We ran HISS+SOC on PtNiS4 (space group C2/m) and found that its theoretical band gap is 0.00 eV.
We ran SevenNet-0 (machine-learned potential) on Sr2ScO4 (space group I4/mmm) and found that its shear modulus (Hill average) is 48.73 GPa, its Young's modulus (Hill average) is 127.9 GPa, its elastic constant C11 is 201.6 GPa, its elastic constant C12 is 58.21 GPa, its elastic constant C13 is 72.22 GPa and its elastic constant C33 is 213.8 GPa.
We ran r²SCAN on PtAu3 (space group Pmm2) and found that its electron-phonon coupling constant λ is 0.190 and its electrons' mean free path at 300 K is 22.20 nm.
When Ca3InO (space group Pm-3m) (at 6 GPa) is calculated with HSE, the density of states within about 0.2 eV of the Fermi level is 0.541 states/eV per atom.